We ran r²SCAN ΔSCF on r²SCAN+rVV10 geometries on a C atom (bonded to 3 H and Si; one of 2 alike) of intact adsorbed SiMe2Cl2 on amorphous HfO2 with a surface OH density of 6.7 nm⁻² (areal coverage of 0.84 per square nanometer) (remark: its lab check passed, but had no case like this; one small patch, and a learned potential made the glass; at best metastable, as a reacted form is lower; a bond of the surface opens) and found that its C 1s binding energy (referenced to the vacuum level of the adsorbate-free surface, calibrated to one measured line) is 288.95 eV.
When a C atom (in CH3; bonded to 3 H, and to Si of the surface) of reacted SiHMe3 (split into C2H7Si (on N and Si) and CH3 (on Si)) on pristine β-Si3N4(0001) (areal coverage of 0.67 per square nanometer) is calculated with PBEsol ΔSCF on r²SCAN+rVV10 geometries (remark: its lab check passed, but had no case like this; the surface is metastable, as it has a lower form; other products may be lower), the C 1s binding energy (referenced to the vacuum level of the adsorbate-free surface, calibrated to one measured line) is 289.32 eV.
We ran r²SCAN ΔSCF on r²SCAN+rVV10 geometries on a C atom (bonded to 3 H and O) of intact adsorbed MeOH on hydroxylated α-Al2O3(0001), with 5.1 terminal OH and 5.1 bridging OH per nm² (coverage 0.73 per nm²) (remark: a bond of the surface opens) and found that its C 1s binding energy (referenced to the vacuum level of the adsorbate-free surface, calibrated to one measured line) is 293.03 eV.
We ran RPBE ΔSCF on r²SCAN+rVV10 geometries on a C atom (bonded to 2 H, C and Si) of intact adsorbed (3-aminopropyl)triethoxysilane on bare Mo(110) surface (areal coverage of 0.65 per square nanometer) (remark: its lab check passed, but had no case like this) and found that its BE(C 1s) relative to the Fermi edge with single-line experimental calibration is 284.81 eV.